Calculated properties

formula  system  method  remark  ΔE vs. bulk rutile (P42/mnm) + free HF at 0 K [meV per cation]  E_bulk(parent crystal) − E_bulk(rutile, P42/mnm) [meV per cation]
free-standing brookite TiO2(001) slab with 6 cation layers  HF adsorbed on both surfaces at 5 per 50 Å² each, indexed to lattice parameters 9.2, 5.4 and 5.1 Å  r²SCAN+rVV10  not checked against measurements; these methods wrongly put other TiO2 phases below rutile  -301.9  -15.8